alpha-Al2O3 in R-3c, Hf on Al's site next to Si on Al's site, charge -2, atom: Hf with 6 O at 1.98 to 2.24 Å, part of the defect by r2SCAN ΔSCF (remark: such values missed their lab check, which had only other elements; the frozen core may make Hf's shifts 10 to 20% too large; less sure, as charge may have moved towards the hole) -> Hf 4f BE shift referenced to the hafnium-on-aluminum defect with charge +1 -3.01 eV, final-state screening term in ΔEB(Hf 4f) relative to Hf_Al(q = +1) -0.39 eV
antipolar orthorhombic (Pbca) Hf0.25Zr0.75O2 doped with 3.12 cat.% Si, relaxed lattice parameters and positions (zero stress), one Zr24Hf7SiO64 SQS, no configurational averaging by r2SCAN+rVV10 -> volume per cation site 33.27 Å^3
a shorted capacitor of wurtzite Al0.67Sc0.33N (0001) between VN(001) electrodes, 8 cation planes thick, ordered alloy with zigzag chains of the rarer cation, rock-salt VN strained to fit the film, abrupt single-domain model by HSE06 band edges on the r2SCAN+rVV10 line-up (remark: this method missed its lab check; sensitive to spin) -> electron barrier height for polarization directed away from the interface 1.77 eV, n-type SBH (polarization into the interface) 0.96 eV, p-type Schottky barrier with polarisation pointing away from the interface 2.16 eV, hole injection barrier at the electrode to which the polarization points 2.97 eV
pristine Si0.5Ge0.5(100) with buckled dimers in a p(2×2) arrangement, surface Si atom (bonded to Si and 2 Ge, and to C of the adsorbate; 0.5 Å below the adsorbate-free surface's top heavy atom) beside intact adsorbed RuCp2, 0.82 nm⁻² coverage by PBEsol ΔSCF on r2SCAN+rVV10 geometries (remark: its lab check passed, but had no case like this; one random arrangement of the alloy; partly dissociated, with a bond stretched by over 18%) -> EB(Si 2p3/2) (adsorbate-free surface E_vac = 0, calibrated to one experimental line) 104.25 eV, binding energy offset of the silicon 2p3/2 photoemission peak from the substrate's own peak -0.05 eV
gallium(III) nitride, cadmium-for-gallium substitution neighboring an aluminum-for-gallium substitution, charge 0, spin 1/2, about Cs symmetry, nucleus: Ga with 4 N at 1.92 to 1.96 Å, 5.16 Å from the atom with the most spin, mean of 2 alike by DD-PBE0 on HSE06 geometries (remark: the isotropic part lacks core polarization) -> isotropic hyperfine parameter a(⁶⁹Ga) -14.3 MHz, ⁶⁹Ga anisotropic hyperfine parameter b (A∥ = a + 2b) 2.46 MHz
Pt(CH3)2(CO)2 + HI → Pt(CH3)I(CO)2 + CH4 (gas-phase protonolysis) by r2SCAN-D4//ωB97X-D3(BJ) (remark: the same calculation in ωB97M-V missed its lab check on activation energies) -> ΔH‡(298 K) relative to separated reactants on the singlet surface 43.6 kJ/mol
tetragonal P4mm BaTiO3(001) ferroelectric capacitor with Pt(001) electrodes under short-circuit boundary conditions, 17 cation monolayers, TiO2 terminal planes, fcc Pt electrodes at the film's in-plane lattice, atomically sharp monodomain model, top-interface terminating cations all swapped for Nb, P↑ (toward the top interface), planes indexed from the bottom by r2SCAN+rVV10 (remark: not checked against measurements) -> out-of-plane polar cation–anion displacement in cation layer 7 0.15 angstrom, out-of-plane polar cation–anion displacement in cation layer 8 0.14 angstrom, out-of-plane polar cation–anion displacement in cation layer 9 0.15 angstrom, out-of-plane polar cation–anion displacement in cation layer 10 0.14 angstrom, out-of-plane polar cation–anion displacement in cation layer 11 0.15 angstrom, out-of-plane polar cation–anion displacement in cation layer 12 0.14 angstrom
bare Ir(111), band of the symmetric C-H stretch of CH3 bonded to Ir (one mode per cell) at the reacting site before the step Me* + H* → CH4 (earlier: CH4 dissociates at a bond to H), 1.0 nm² cell by r2SCAN+rVV10 -> average bond length for the stretching mode 1.091 angstrom, axial component of the bond's Cartesian interatomic force constant 30.5 eV/Å²
Si(100)-(2×1), with one H on each dimer atom, band of the Hf-O stretch of O bonded to C and Hf (one mode per cell) at the reacting site after the step Si-H* + Hf(MeCp)2Me(OMe) → Si-Hf(MeCp)2(OMe)* + CH4, 1.2 nm² cell by rev-vdW-DF2 (remark: not checked against measurements; the product may have lower forms) -> IR intensity per cell with the field normal to the surface 0.0 km/mol
Sn on W's site beside an adatom of H in free-standing monolayer 2H-WSe2 by HSE06 hybrid DFT (remark: the same atoms are lower as another defect; the spin is unsure; may be a broken-symmetry spin state; such sites, shapes and spins missed their lab check) -> net spin magnetic moment (q = +1) 0.0 Bohr magnetons
α-cristobalite SiO2(101) with a single-silanol surface concentration of 4.9 × 10¹⁴ cm⁻², reaction O-AlMe(OH)* + H2O → O-Al(OH)2* + CH4 (co-reactant's ligand exchange; following O-H* + AlMe3 → O-AlMe2* + CH4 and then O-AlMe2* + H2O → O-AlMe(OH)* + CH4; the grafted Al is bonded to one O and one OH of the surface), cell area 1.63 nm² by r2SCAN+rVV10 -> length of the newly formed Al–O bond in the product 1.72 angstrom, length of the newly formed H–O bond in the product 0.98 angstrom
oxidation of the Si-Si linkage in SiH(SiH3)2-SiH3 (a molecular model of silicon) in aqueous media with H2O2 as the oxidant, 4 extra explicit H2O, [etchant] = 1 M, multistep oxidation pathway by ωB97M-V/C-PCM//B3LYP-D4 (remark: this method missed its lab check) -> ΔGRC relative to isolated reactants (T = 25 °C) 38.0 kJ/mol, Gibbs free energy of the intermediate (bond intact) relative to the separated reactants at 25 °C 107.4 kJ/mol, Gibbs energy at 25 °C of the 2nd TS (forming bond Si–O, breaking bonds Si–Si and O–O, 2 hydrogen transfers) minus that of the separated reactants 144.7 kJ/mol, G(product complex) − G(separated reactants) at 25 °C -448.9 kJ/mol
amorphous phase of La2Si2O7, reaction La-O + CH3OH → La-OCH3 + H-O of one molecule with one La-O bond, minimum from a search over such bonds by r2SCAN+rVV10 (remark: barely checked against measurements; a learned potential made the glass; probably about 0.2 eV too low, to judge by coupled cluster on molecules; the search is unsure in glasses with a metal; the molecule may have easier ways to react) -> transition-state energy relative to the gas-phase molecule and pristine glass -0.60 eV
nickel in No. 225, freestanding [100]-oriented nanowire, 1 nm in diameter,, 26 atoms per unit cell by r2SCAN on rescaled PBEsol geometries (remark: not checked against measurements) -> energy ΔE above the bulk crystalline phase (T = 0 K) 0.711 eV/atom, excess energy per unit nominal surface area at 0 K 2.71 J/m²
β-Ga2O3 in C2/m, Sr on Ga's site, on the Ga site with 6 O neighbours at a mean 2.00 Å, net spin 1 μB at charge 0 and 0 μB at charge -1 by HSE06 hybrid DFT (remark: the same atoms are lower as another defect; the carrier changes its orbital on the way; the host also self-traps holes; such barriers missed their lab check, and real ones can be far lower) -> activation barrier for capture of a hole at charge -1, Marcus model 0.01 eV
HfZrO4 in Pc, Mg on Hf's site next to interstitial H, polar orthorhombic phase, Hf and Zr in alternate (001) planes, charge 0, spin 1/2, about C1 symmetry, nucleus: H with 1 O at 0.98 Å, 1 Mg at 2.14 Å and 1 Zr at 2.54 Å, part of the defect, 2.98 Å from the atom with the most spin by r2SCAN on HSE06 geometries (remark: this charge is never the stable one) -> ¹H isotropic hyperfine coupling constant -0.33 MHz, axial component b of the ¹H hyperfine tensor (with A∥ = a + 2b) 2.15 MHz, spin density integrated over the atom's Voronoi cell 0.000 electrons
amorphous oxide with a metal composition of In:Ga:Zn = 5:1:6, O atom (neighbours Zn at 2.00 Å (which has 4 O), In at 2.11 Å (5 O), In at 2.17 Å (5 O), In at 2.26 Å (4 O); 2.55 Å from the defect) at an O vacancy with one H 2.4 Å away (charge 0; as H on metal; the missing O was bonded to 2 In and 2 Zn; the metals nearest to the vacant site are In at 1.8 Å, In at 2.0 Å, In at 2.5 Å, Zn at 2.5 Å and Zn at 2.8 Å) by r2SCAN meta-GGA (remark: not checked against measurements; a learned potential made the glass; it may ionize in a larger cell; this form is never the stable one in HSE06) -> A_iso(¹⁷O) -39.1 MHz, ¹⁷O hyperfine coupling Axx (smallest-magnitude principal value) -30.4 MHz, intermediate-magnitude ¹⁷O A-tensor principal component -30.8 MHz, principal ¹⁷O HFCC (largest in magnitude) -56.1 MHz
1L H-WTe2 on polar 1L Ga2S3 (α-In2Se3 type), 1×1 on 1×1 cells, the polar layer strained to fit, the polar layer's dipole towards H-WTe2, which lies on its fourfold side by rev-vdW-DF2 (remark: not checked against measurements) -> valence band offset (H-WTe2's edge minus the polar layer's) 0.393 eV, valence band edge of H-WTe2 relative to the vacuum below the polar layer -6.398 eV, conduction band offset (H-WTe2's edge minus the polar layer's) -0.085 eV, conduction band edge of H-WTe2 relative to the vacuum below the polar layer -5.256 eV
clean InP(001)-2×4 reconstruction with mixed dimers, reaction Bi(CH3)3(g) → Bi(CH3)2* + CH3* (dissociative adsorption; Bi(CH3)2 goes to the In atom and CH3 to the P atom) at the two atoms of one dimer (bare In and bare P), cell area 2.77 nm² by HSE06-D3(BJ)//r2SCAN+rVV10 (remark: not checked against measurements) -> E_ads before reaction (negative = bound) -0.78 eV, reaction energy relative to the separated reactants -1.56 eV
amorphous In-Ga-Zn oxide (In:Ga:Zn = 2:1:1), O atom (bonded to 2 In and 2 Zn; 2.61 Å from the defect) at an O vacancy with one H 2.1 Å away (charge -1; as H on metal; the missing O was bonded to 2 Ga and 1 Zn; the metals nearest to the vacant site are Ga at 1.6 Å, Zn at 1.9 Å, Ga at 1.9 Å, Ga at 2.7 Å and Zn at 3.4 Å) by r2SCAN meta-GGA (remark: such values missed their lab check; a learned potential made the glass; it may ionize in a larger cell; metals trap two of the electrons, and in HSE06 such forms are almost never as stable as charge +1) -> nuclear quadrupole coupling constant C_Q of ¹⁷O 1.82 MHz, asymmetry parameter η of the electric field gradient tensor 0.32
amorphous ternary oxide containing indium and gallium in a mole ratio of 2 to 1, In atom (bonded to 6 O; 3.84 Å from the defect) at an O vacancy holding one H (charge -1; as H on metal; the missing O was bonded to 1 In and 2 Ga; nearest metals In at 1.5 Å, Ga at 2.1 Å, Ga at 2.1 Å, In at 3.2 Å and Ga at 3.4 Å) by LAK on r2SCAN geometries (remark: such values missed their lab check, which had only other elements; a learned potential made the glass; the structure isn't a minimum in HSE06; it may ionize in a larger cell; metals trap two of the electrons, and in HSE06 such forms are almost never as stable as charge +1) -> ¹¹⁵In quadrupolar coupling constant C_Q 332 MHz
amorphous phase of HfSiO4, reaction Si-O + HCl → Si-Cl + H-O of one molecule with one Si-O bond, bare site, d(Si–O) = 1.6 Å at one site picked for a low product energy, attacked Si coordination 4 O, leaving O coordination 2 Si, ∠ to bond 130° by r2SCAN+rVV10 (remark: a learned potential made the glass) -> partial charge of the attacked silicon from Bader analysis 3.25 e, net Bader charge on the departing O -1.63 e
surface reaction CHCHCHCHCH_ads → CHCHCHCHC_ads + H_ads on single-crystal Pt(111) by harmonic transition-state theory on rev-vdW-DF2 (remark: this method missed its lab check on barriers) -> lg(k_fwd/s⁻¹) at 200 °C 8.6, lg(k_fwd/s⁻¹) at 300 °C 9.4, lg(k_fwd/s⁻¹) at 400 °C 10.0, log10(k_rev/s⁻¹) at 300 °C, per site at unit coverages 7.2
amorphous phase of Nb2O5, reaction Nb-O + CH3OH → Nb-OCH3 + H-O of one molecule with one Nb-O bond, representative scissile bond of 2.05 Å, attacked Nb center 7-fold coordinated by O, departing O 2-fold by Nb with a bond angle of 110° by PBE0-D3(BJ) on r2SCAN+rVV10 geometries (remark: a learned potential made the glass) -> theoretical band gap at Γ of the host cell before the molecule is added 4.86 eV, theoretical Γ–Γ gap of the periodic cell at the reactant-complex geometry 4.87 eV